CrMnP2 in P21/m, no. 11
functional: DFT-r2SCAN
mean Bader basin volume (Cr): 9.9 Å³
mean Bader basin volume (Mn): 10.1 Å³
mean Bader basin volume (P): 18.7 Å³

Ba2MgZn4Si3 in P-4m2
functional: DFT-r2SCAN
mean Bader basin volume (Ba): 25.4 Å³
mean Bader basin volume (Mg): 8.3 Å³
mean Bader basin volume (Zn): 19.7 Å³
mean Bader basin volume (Si): 25.3 Å³

Zr3RhPtAuZn3 in P-6, no. 174
functional: DFT-r2SCAN
mean Bader basin volume (Zr): 14.0 Å³
mean Bader basin volume (Rh): 22.3 Å³
mean Bader basin volume (Pt): 24.6 Å³
mean Bader basin volume (Au): 23.1 Å³
mean Bader basin volume (Zn): 14.8 Å³

ScZr2Ni3 in P4/mmm
functional: DFT-r2SCAN
mean Bader basin volume (Sc): 11.2 Å³
mean Bader basin volume (Zr): 14.3 Å³
mean Bader basin volume (Ni): 19.0 Å³

CaYCu10 in Pmmm, no. 47
functional: DFT-r2SCAN
mean Bader basin volume (Ca): 13.2 Å³
mean Bader basin volume (Y): 15.2 Å³
mean Bader basin volume (Cu): 14.7 Å³

Sr4CaAu5 in P4/mmm, no. 123
functional: DFT-r2SCAN
mean Bader basin volume (Sr): 19.4 Å³
mean Bader basin volume (Ca): 13.9 Å³
mean Bader basin volume (Au): 35.2 Å³

B2 VFe
functional: DFT-r2SCAN
mean Bader basin volume (V): 10.7 Å³
mean Bader basin volume (Fe): 14.6 Å³

Ti3NbFe4 in P4/mmm, no. 123
functional: DFT-r2SCAN
mean Bader basin volume (Ti): 10.3 Å³
mean Bader basin volume (Nb): 14.4 Å³
mean Bader basin volume (Fe): 16.4 Å³